When a neutral Te-on-S antisite (site 3 of 6) in MgZn3S3Te (P3m1) (48-atom cell) is calculated with DFT-HSE06, the calculated widest band gap in the vicinity of the Fermi level is 1.499 eV and the calculated energy gap between occupied and unoccupied states is 1.499 eV.

We ran DFT-PBEsol on the (11-20) facet of Co-Al compound Co<sub>2</sub>Al<sub>5</sub> (R-3m, #166) (6.9 Å film) and found that its average nearest-neighbor distance ⟨d<sub>NN</sub>⟩ is 2.490 Å, its extent of the slab's atomic coordinates along the surface normal is 5.643 Å and its shortest nearest-neighbor distance is 2.336 Å.

When In<sub>3</sub>Al<sub>4</sub>P<sub>2</sub>As<sub>5</sub> (Cm, #8) is calculated with DFT-r2SCAN, the calculated VBM–CBM gap is 1.64 eV.

When the (0 0 1) facet of Ir-In compound Ir<sub>2</sub>In<sub>5</sub> (C2/c, #15) (7.6 Å film) is calculated with DFT-PBEsol, the N(E) within ~0.2 eV of E<sub>F</sub> is 0.437 states/eV per atom.

We ran DFT (LDA) on the (1 0 0) facet of yttrium niobium silicide YNbSi (P4/nmm, #129) (7.9 Å film) and found that its N(E) within ~0.2 eV of E<sub>F</sub> is 0.981 states/eV per atom.

We ran DFT-r2SCAN on a neutral Si-on-Ni antisite (10-fold site) in CeNi9Si2 (I41/amd) (24-atom cell) (remark: doubtful: the average over energy may be far from the value at the Fermi level itself, and can even change the other way) and found that its N(E) within ~0.4 eV of E<sub>F</sub> is 1.053 states/eV per atom.

We ran DFT-r2SCAN on a Ta<sub>Nb</sub> center (8-fold site) in Ti-Nb-Mo compound Ti<sub>2</sub>Nb<sub>5</sub>Mo (I4/mmm, #139) (20% Ta) and found that its N(E) within ~0.4 eV of E<sub>F</sub> is 1.415 states/eV per atom.

We ran DFT-r2SCAN on W6CoNi3Al6 (P-6) (remark: doubtful: the cell and its end members may not have kept one structure) and found that its mixing energy relative to W<sub>3</sub>Co<sub>2</sub>Al<sub>3</sub> and W<sub>3</sub>Ni<sub>2</sub>Al<sub>3</sub> in the P-62m structure is 3.024 meV atom⁻¹.

When the Hf<sub>3</sub>ZrCN<sub>2</sub>(11-20) surface (R3m, #160) (8.0 Å film) is calculated with r²SCAN+SOC (remark: doubtful: it includes the strain energy of another functional's geometry), the E<sub>surf</sub> is 2.62 J/m2.

We ran r²SCAN+rVV10 on the (1 1 0) facet of Ta-Ni compound Ta<sub>2</sub>Ni<sub>3</sub> (P4/nmm, #129) (4.4 Å film) and found that its N(E) within ~0.2 eV of E<sub>F</sub> is 0.658 states/eV per atom.

We ran MACE-MPA-0 (machine-learned potential) on the Cu-Au-Ag compound CuAuAg<sub>3</sub> (C2/c, #15) and found that its bulk modulus B is 97 GPa.

When the beryllium iron silicide Be<sub>4</sub>FeSi (F-43m, #216) is calculated with DFT-PBEsol, the calculated widest band gap in the vicinity of the Fermi level is 0.764 eV and the calculated energy gap between occupied and unoccupied states is 0.764 eV.

We ran DFT (LDA) on the (001) surface of ZnSb2 (P21/c) (12.9 Å film) (remark: doubtful: it includes the strain energy of another functional's geometry) and found that its E<sub>surf</sub> is 0.56 J/m2.

We ran DFT-r2SCAN on a Cd<sub>Mn</sub> center (site 1 of 2) in manganese chromium selenide Mn<sub>4</sub>CrSe<sub>8</sub> (R-3m, #166) (1 in 8) and found that its cell parameter a is 7.378 Å, its cell parameter along the c axis is 18.15 Å, its mean distance between the dopant and its 6 nearest neighbours is 2.722 Å and its relative change in mean atomic volume is 2.182 %.

When the Ru-Pt-Al compound RuPt<sub>2</sub>Al<sub>4</sub> (R-3m, #166) is calculated with DFT-PBEsol, the calculated VBM–CBM gap is 0.00 eV.

When the (0 0 1) facet of strontium cadmium oxide Sr<sub>2</sub>CdO<sub>3</sub> (Immm, #71) (10.4 Å film) is calculated with DFT-PBEsol, the E<sub>surf</sub> is 1.10 J/m2.

When the BaIrSbO<sub>6</sub>(11-20) surface (P312, #149) (5.3 Å film) is calculated with BLYP, the ionization potential is 4.88 eV.

When the Nb-Cu-Rh compound Nb<sub>10</sub>CuRh (C2/m, #12) is calculated with DFT-HSE06, the N(E) within ~0.4 eV of E<sub>F</sub> is 0.772 states/eV per atom and the max. Γ phonon freq. (computed cell) is 244.7 1/cm.

We ran DFT-HSE06 on a Nb<sub>Hf</sub> center in hafnium nickel phosphide HfNiP (Pnma, #62) (1 in 8) and found that its ΔE<sub>sub</sub> is 0.56 eV.

When a v<sub>Zr</sub>[0] center (site 1 of 2) in zirconium nitride Zr<sub>3</sub>N<sub>2</sub> (Immm, #71) (35-atom cell) is calculated with r²SCAN+SOC, the N(E) within ~0.4 eV of E<sub>F</sub> is 0.429 states/eV per atom.

When the Fe-Ga-Al compound Fe<sub>6</sub>Ga<sub>2</sub>Al (C2/m, #12) is calculated with DFT-PBEsol, the V/N is 12.0 A^3/atom.

We ran HISS on dysprosium aluminate perovskite and found that its max. atomic spin moment m<sub>s</sub> is 4.925 μB. Experiment gives it an ordered moment of 8.2 μB (for Dy, 1.5 K).

We ran DFT-PBEsol on Bi substituting for Pt in Sn3PtS3Se5 (P3m1) (1 in 4) (remark: doubtful) and found that its total magnetization of the cell is 0.000 μB and its max. atomic spin moment m<sub>s</sub> is 0.000 μB.

When a Zr<sub>Ta</sub> center in Ta-Cu compound TaCu<sub>2</sub> (P6/mmm, #191) (1 in 12) is calculated with SG4, the N(E) within ~0.4 eV of E<sub>F</sub> is 0.315 states/eV per atom.